Calculated properties

cyclo[C(CH$_2$CH$_3$)CH$_2$CH$_2$CH$_2$CH](ads) on Mo(110) / rev-vdW-DF2 (remark: this method missed its lab check) / adsorption energy E$_{ads}$ (negative = bound): -1.71 eV / formation energy with CH$_4$(g) and H$_2$(g) as reference states: 4.18 eV
amorphous indium gallium zinc oxide with an atomic ratio of In:Ga:Zn = 3:1:2, O atom (of a hydroxyl; neighbours Zn at 2.01 Å (which has 4 O), Ga at 2.04 Å (5 O), Zn at 2.23 Å (5 O); H at 0.987 Å; 0.99 Å from the defect) at interstitial H (charge +1; as a hydroxyl; nearest metals In at 2.5 Å, Zn at 2.5 Å, Zn at 2.5 Å, Ga at 2.7 Å and Ga at 3.0 Å) / DFT-r2SCAN (remark: not checked against measurements; a learned potential made the glass; without the cell's charged background, about 0.2 eV higher per unit of positive charge; with the core hole its sign may differ) / O 1s binding energy shift in the initial-state approximation, relative to the O mean in the pristine film: 0.76 eV / initial-state oxygen 1s core-electron binding energy minus that of the same atom without the defect: 0.98 eV